## K2LiAs (space group R3m), at the lattice parameters of K2LiSb
r2SCAN+D3(BJ) results
calculated band gap: 0.9 eV

## hcp Al (space group P63/mmc)
mBEEF results
density of states within about 0.4 eV of the Fermi level: 0.417 states/eV per atom

## SbAsN6 (space group R3)
r²SCAN results
remark: doubtful
mean electronic relative permittivity: 8.872
long-wavelength refractive index (mean over directions): 2.978

## Ti3Pt4 (space group I4/mmm)
r²SCAN results
density of states within about 0.2 eV of the Fermi level: 0.679 states/eV per atom

## W3As4 (space group I4/mmm)
r²SCAN results
formation energy: 0.2 eV per atom

## Ba2PI (space group P-3m1)
PET-OMat-S (machine-learned potential) results
formation energy: -1.5 eV per atom

## YZn3Al2 (space group P6/mmm)
GGA-PBEsol results
lowest optical phonon at the zone centre (negative if imaginary): 56.51 cm⁻¹

## monoclinic As2Se3 (space group P2_1/c)
HSE12 results
calculated band gap: 2.3 eV
measured: band gap 1.8 eV